ceria (ceric oxide) (under biaxial strain of +0.75% in the (001) plane) was studied in r²SCAN, where its theoretical electronic band gap equals 2.10 eV. In experiments on unstrained CeO2 (Fm-3m), the band gap is 3.2 eV (bulk).